According to scalar-relativistic MP2, an isolated pair of neutral Cl and Ti atoms (lowest electronic state found, relative to the separate atoms) (remark: not checked against measurements; less sure, as one determinant describes the pair poorly) has an interaction potential at an internuclear distance of 1.6 Å of 2.184 eV.
According to PBEsol (partly with r2SCAN force constants) + T-matrix and Boltzmann transport, oxygen vacancies in indium gallium zinc oxide (ZnInGaO₄) (No. 160) (ordered configuration, O site (3 Ga, 1 Zn neighbors), charge state q = 0, n_def = 1 × 10²⁰ cm⁻³) (remark: the same calculation in r2SCAN missed its lab check; the real, disordered material conducts heat much less well; a lower structure may have been missed; this charge state may not be the stable one) has an average inverse phonon lifetime due to defects at 0.5 THz of 0.022 ns⁻¹, an average inverse phonon lifetime due to defects at 1 THz of 0.33 ns⁻¹, an average inverse phonon lifetime due to defects at 1.5 THz of 1.8 ns⁻¹, an average inverse phonon lifetime due to defects at 2 THz of 8.2 ns⁻¹, an average inverse phonon lifetime due to defects at 3 THz of 51 ns⁻¹ and an average inverse phonon lifetime due to defects at 4 THz of 32 ns⁻¹.
According to DFT (LDA), B-substituted wurtzite Al₀.₇₅Sc₀.₂₅N (8.33% cation-site substitution) ((0001) film, in-plane biaxial strain -1%, a single quasi-random Al₃₂Sc₁₂B₄N₄₈ configuration) (remark: not checked against measurements) has a static relative permittivity εr normal to c at constant strain of 10.30 and a static dielectric constant along c at fixed strain of 12.29.
At the DFT (LDA) level, monolayer Ga₂S₃ in the α-In₂Se₃ structure (biaxial strain of -4%, optimized from a polar starting geometry, lower metal four-coordinate and upper metal six-coordinate) (remark: not checked against measurements) shows an E_VBM − E_vac (top side) of -6.559 eV and a conduction band minimum relative to the top vacuum level of -5.102 eV.
At the LAK on r2SCAN geometries level, a Zn atom (bonded to 4 O; 3.37 Å from the defect) at an O vacancy (charge +2; the missing O was bonded to 3 Ga; nearest metals Ga at 2.2 Å, Ga at 2.2 Å, Ga at 2.8 Å, Ga at 3.3 Å and Zn at 3.4 Å) in amorphous Ga-Zn oxide (Ga:Zn = 2:1) (remark: such values missed their lab check; a learned potential made the glass; includes a lasting rearrangement of the glass) shows a ⁶⁷Zn quadrupolar coupling constant C_Q of -14.5 MHz.
At the DFT-HSE06 level, Sb_{As} in cubic boron arsenide shows an only stable charge state q of 0.00 e.
At the r2SCAN on r2SCAN+rVV10 geometries level, one Ar atom in SiO₂ glass of ordinary density modelled by the bond-switching method (at one supercell's bottleneck, ringed by 12 Si and 12 O atoms and centred 2.53 Å from the nearest atom of the empty host, with a closest Ar–O contact of 2.74 Å) (remark: the same calculation in r2SCAN+rVV10 missed its lab check on average over such films; the glass is a bond-switching model) shows an ETS − E_gas for permeation (TS: highest point of the easiest path through the glass, gas: free-gas reference state) of 0.58 eV and a migration energy Em (deepest site to the peak of the lowest-barrier path across the glass) of 0.64 eV.
According to DFT-HSE06, the (Al_{Ga}–V_{Ga}) defect complex in gallium nitride (GaN) (charge -1, spin 1, about C1 symmetry, nucleus: Ga with 4 N at 1.92 to 1.96 Å, 1.92 Å from the atom with the most spin, the 2nd highest in isotropic coupling's size of 3 such) (remark: the isotropic part lacks core polarization) has a gallium-69 hyperfine parameter along the principal axis of weakest coupling of -50.2 MHz, a middle principal value of A(⁶⁹Ga) by magnitude of -51.4 MHz and a ⁶⁹Ga A-tensor eigenvalue of largest magnitude of -52.2 MHz.
At the a collision-limit estimate on PBE0-D3(BJ) with Lindemann falloff level, the gas-phase reaction WF4 → WF3 + F (remark: not checked against measurements; the products need a change of spin) shows a log10 of an upper bound on the rate constant in s⁻¹ at 300 °C, in 100 Pa of N₂ of -27.9.
According to r2SCAN+rVV10 with PBEsol's Born charges and ε∞, a (110) superlattice of rutile TiO2 and GeO2 (2 and 1 cation planes in turn, stress-free, space group Cmmm, the ideal rutile cell's axes a ≤ b, single domain at 0 K and fixed strain) (remark: this method missed its lab check; undoped rutile TiO2 comes out much too soft) has a minimum eigenvalue of the total (electronic + ionic) dielectric tensor of 37.8, a principal static dielectric constant ε2 (ε1 ≤ ε2 ≤ ε3) of 73.8 and a largest principal zero-frequency dielectric constant of 174.
According to ωB97M-V//ωB97X-D3(BJ), gaseous AuI (name: gold monoiodide) (remark: not checked against measurements; probably a little low, as the bonds to iodine come out too short) has a vertical electron affinity (VEA) of 1.85 eV and an anion vertical detachment energy of 2.09 eV.
According to binary-encounter-Bethe (BEB) theory on Hartree-Fock orbitals with an ωB97M-V threshold, gaseous IrCl (name: iridium monochloride) (remark: not checked against measurements; its ionization threshold is unsure; Hartree-Fock's electronic state may differ from DFT's) has a 70 eV total electron ionisation (EI) cross-section of 9.43 Å², a 100 eV total electron ionisation (EI) cross-section of 9.10 Å², a 200 eV total electron ionisation (EI) cross-section of 7.21 Å², a 500 eV total electron ionisation (EI) cross-section of 4.24 Å² and a 1000 eV total electron ionisation (EI) cross-section of 2.57 Å².
According to B2GP-PLYP-D3(BJ)//ωB97X-D3(BJ), the gas-phase ion-pair formation e⁻ + ZnMe(CH2Ph) → ZnMe⁻ + CH2Ph⁺ + e⁻ (remark: not checked against measurements) has a 0 K thermochemical threshold energy of 8.97 eV.
At the DFT-PBEsol level, off-center substitutional C at the Au site in AuAl (No. 11) (the 2e Au site whose nearest neighbor is Al at 2.61 Å, cell with β = 92°) (remark: not checked against measurements; a host atom left its site as it relaxed; may depend on the cell's size) shows a formation energy relative to the most stable C site in the extreme Au-rich limit, where a native defect has zero formation energy of 0.10 eV, a formation energy relative to the most stable C site in the extreme Al-rich limit, where a native defect has zero formation energy of 0.00 eV and a formation energy relative to the most stable C site, at the midpoint of the chemical potential range of 0.00 eV.
According to r2SCAN+rVV10, tetragonal (P42/nmc) ZrO2 with Ga on 6.25% of the cation sites and V on 6.25% of the cation sites (stress-free, one quasi-random Zr28Ga2V2O64 cell) (remark: the tetragonal cell is distorted, and is tetragonal only on average) has an effective coordination of O atoms of 3.0 and a mean bond length around O of 2.076 Å.
According to r2SCAN+rVV10, pseudomorphic Ni/TiN(100) with a clean substrate surface (film thickness 1 ML) has a Φ of 4.46 eV, a shortest distance between the first layer and substrate N atoms of 1.87 Å, a Bader charge per atom in the first layer of -0.06 e, a size of the outermost atomic layer's Hirshfeld spin moment, per atom of 0.92 μB and a top-layer εd relative to EF of -1.69 eV.
At the ωB97M-V//ωB97X-D3(BJ) level, the gas-phase ion-pair formation e⁻ + Sb(vinyl)Cl2 → SbCl2⁻ + C2H3⁺ + e⁻ (remark: not checked against measurements; a ground state's spin is unsure) shows a 0 K thermochemical threshold energy of 9.38 eV.
According to DFT-HSE06, Scᵢ in silicon (Si) (charge +2, spin 1/2, about C3v symmetry, nucleus: Sc with 10 Si at 2.49 to 2.83 Å, part of the defect and with the most spin) (remark: transition-metal guests' couplings missed their lab check; the orbital term is left out, and may be large) has a ⁴⁵Sc principal hyperfine coupling constant (smallest in magnitude) of 4.86 MHz, an intermediate-magnitude principal value of the ⁴⁵Sc hyperfine tensor of -35.3 MHz, a largest-magnitude principal value of the ⁴⁵Sc hyperfine tensor of -35.3 MHz and a core-polarization contribution to the ⁴⁵Sc isotropic hyperfine coupling constant of -50.7 MHz.
At the ωB97M-V//ωB97X-D3(BJ) level, the gas-phase dissociation LaCl2I⁺ → LaClI⁺ + Cl (remark: not checked against measurements) shows a 0 K dissociation energy of 2.22 eV.
At the DD-RSH-CAM level, Na_{As} in monoclinic arsenic telluride (4i lattice site, nearest-neighbour shell of 3 Te atoms, mean separation 2.66 Å) shows a r_min(Na–Te), charge state q = 0 of 3.14 Å, an off-center displacement of Na (charge state 0) of 0.66 Å, a r_min(Na–Te), charge state q = -2 of 3.06 Å and an off-center displacement of Na (charge state -2) of 0.80 Å.
At the DD-r2SCAN level, B on Al's site next to interstitial N in wurtzite AlN (P63mc) (in its lowest form at each charge) (remark: not checked against measurements) shows a relaxation volume of the defect with charge -1, electron chemical potential at the VBM of 0.6 Å^3, a relaxation volume in charge state -1 with the Fermi level at the conduction band minimum of -6.4 Å^3, a sensitivity of the defect formation energy to biaxial tensile strain in the (001) plane, charge state -1, electron chemical potential at the VBM of -142 meV/%, a minimum ∂E_form/∂ε over orientations, uniaxial tension along [100] with lateral relaxation, charge state -1, Fermi level at Ev of -98 meV/% and a strain coefficient of the formation energy (tension positive) for uniaxial loading along [100] with free lateral relaxation, most positive over orientations, charge -1, Fermi level at EV of 44 meV/%.
According to DLPNO-CCSD(T)/CBS//B3LYP-D4 plus ωB97M-V/SMD solvation, the reaction in water of the HF₂⁻ anion with the silicon nitride model compound Si(NH₂)₃-NH₂ to break the Si–N bond (3 extra explicit H2O, [etchant] = 1 M, associative pathway) (remark: this method missed its lab check; ωB97M-V's Si-N barriers are far below those from measured etch rates) has an effective activation Gibbs energy at 25 °C (maximum rise above the lowest preceding minimum, reactants included) of 38.1 kJ mol⁻¹ and a log₁₀(k_TST/s⁻¹) per bond (25 °C, [etchant] = 1 M) of 6.1.
According to DFT-r2SCAN, V_O defect in the interface region of a-Al₂O₃ on a-InGaZn₄O₇ (a-InGaZn₄O₇ side of interface 2, d = 0.2 Å) (remark: one site in one model; one charge is only metastable; the glass itself may hold the carrier; a lower structure may be missing; the same calculation in HSE06 missed its lab check) has a +2/+1 CTL referenced to the VBM of amorphous InGaZn₄O₇ of 1.71 eV and a +2/0 CTL referenced to the VBM of amorphous InGaZn₄O₇ of 1.54 eV.
According to HSE06 on r2SCAN geometries, a Zn atom (bonded to 4 O at 1.91 to 2.08 Å) in amorphous In-Ga-Zn oxide (In:Ga:Zn = 2:1:3) (defect-free, quenched sample 1) (remark: such values missed their lab check; a learned potential made the glass) has a ⁶⁷Zn quadrupolar coupling constant C_Q of -18.6 MHz.